r²SCAN molecular dynamics run on pristine W(110) after an uptake of 3.5 F atoms nm⁻², recoil ejection of WF from the surface, collective kick of the WF unit (shared ligands in) along the surface normal, outward, 10 W–W and 1 F–W bonds to the surface, W at −1.57 Å relative to the highest atom, 0.85 nm² cell, 0 K, one 11.69 eV trajectory finished: restoring force on WF at 16.15 fs = 3.53 eV/Å, restoring force on WF at 33.42 fs = 3.24 eV/Å, restoring force on WF at 49.95 fs = 4.19 eV/Å, restoring force on WF at 72.26 fs = 3.73 eV/Å, restoring force on WF at 96.81 fs = 3.25 eV/Å, restoring force on WF at 131.26 fs = 2.28 eV/Å